When TaNb3Be4B4 (P42cm, no. 101) is calculated with DFT-r2SCAN, the magnetization M is 0.00 μ_B/atom.
When MgHfPt2Sb2 (Pmn21, no. 31) is calculated with r²SCAN+rVV10, the magnetization M is 0.00 μ_B/atom.
When ScN (P63/mmc) is calculated with DFT-r2SCAN, the magnetization M is 0.00 μ_B/atom.
When SrTiO2(TeO3) (P-1, no. 2) is calculated with DFT-r2SCAN, the magnetization M is 0.00 μ_B/atom.
We ran DFT-r2SCAN on Mg3ZnO4 (P-6m2, no. 187) and found that its magnetization M is 0.00 μ_B/atom.
We ran r²SCAN+U on Cu2NiO4 (C2/c, no. 15) and found that its magnetization M is 0.00 μ_B/atom.
When SrNiHf2O6 (C2/m, no. 12) is calculated with r²SCAN+U, the magnetization M is 0.00 μ_B/atom.
When Li6Nb4Mn5H30 (I-4, no. 82) is calculated with DFT-r2SCAN, the magnetization M is 0.00 μ_B/atom.
We ran DFT-r2SCAN on Li20Ni6N9 (P-62m) (remark: the magnetic order is undecided) and found that its magnetization M is 0.00 μ_B/atom.
We ran DFT-r2SCAN on Co6InN3 (P4/nmm) (remark: the magnetic order is undecided) and found that its magnetization M is 0.82 μ_B/atom.
We ran r²SCAN+rVV10 on MgV2Se4 (Pmc21, no. 26) and found that its magnetization M is 0.57 μ_B/atom.
When Au2HfO5 (Fdd2, no. 43) is calculated with DFT-r2SCAN, the magnetization M is 0.00 μ_B/atom.